Computed values

[r²SCAN] monoclinic ZrO2 [P21/c], Ge on Zr's site, charge 0 (remark: such values missed their lab check, which had only other elements): Zr 3d XPS binding energy shift from the pristine host (initial-state approximation, one atom 3.7 Å away from the defect center) = -0.19 eV, Zr 3d XPS binding energy shift from the pristine host (initial-state approximation, one atom 3.8 Å away from the defect center) = 0.25 eV
[r²SCAN] HfZrO4 [Pc], N on O's site, polar orthorhombic phase, Hf and Zr in alternate (001) planes, charge +3, on the O site with 2 Zr at 2.04 to 2.16 Å and 1 Hf at 2.13 Å (remark: such values missed their lab check, which had only other elements): Zr 3d XPS binding energy shift from the pristine host (initial-state approximation, one atom 2.1 Å away from the defect center) = 0.39 eV, Zr 3d XPS binding energy shift from the pristine host (initial-state approximation, one atom 3.1 Å away from the defect center) = 0.39 eV, Zr 3d XPS binding energy shift from the pristine host (initial-state approximation, one atom 3.5 Å away from the defect center) = 0.58 eV